DFT results

Q: What does PBEsol ΔSCF on r2SCAN+rVV10 geometries give for a surface Zr atom (bonded to 6 O, and to Cl of the adsorbate; 1.3 Å below the adsorbate-free surface's top heavy atom; one of 3 alike) beside reacted SiMe2Cl2 (split into C2H6ClSi (on O and Zr) and Cl (on Zr)) on bare monoclinic ZrO2(-111) (coverage 0.75 per nm²) (remark: its lab check passed, but had no case like this; its calibration, in a metal, may not carry over; other products may be lower; less sure for a transition metal in a compound)?
A: The EB(Zr 3d5/2) (adsorbate-free surface E_vac = 0, calibrated to one experimental line) is 186.49 eV.